First-principles data

Q: What does r2SCAN+rVV10 give for a C atom (bonded to 2 H and 2 C; C-C 1.52 to 1.53 Å; one of 2 alike) of intact adsorbed HexSH on dehydrated a-SiO2 surface carrying free OH groups (1.4 per nm²) alongside strained, exposed Si atoms (coverage 0.69 per nm²) (remark: one small patch, and a learned potential made the glass; the surface is metastable, as it has a lower form)?
A: The bond length C-H is 1.10 Å and the height above the adsorbate-free surface's top heavy atom is 0.4 Å.